We ran PBEsol + transition-state theory with r2SCAN vibrations on Pd2Si (space group P-62m) (0.2 at.% excess Si) (remark: the same calculation in r2SCAN missed its lab check on diffusion in compounds; the vibrations may not be converged with the k-points; the crystal distorts easily, so it may depend on the cell; may be far off, as the crystal is nearly unstable; a lower path may exist) and found that its log10 of the net-transport (not tracer) diffusivity of Pd in cm²/s at 100 °C (in the basal plane) is -26.5, its log10 of the net-transport (not tracer) diffusivity of Pd in cm²/s at 300 °C (in the basal plane) is -19.7 and its log10 of the net-transport (not tracer) diffusivity of Pd in cm²/s at 400 °C (in the basal plane) is -17.8.